First-principles data

Q: What does ωB97X-D3(BJ) give for gaseous NMe2⁺ (singlet, rearranged, cation of: dimethylaminyl radical)?
A: The Hirshfeld charge q(N) is 0.01 e.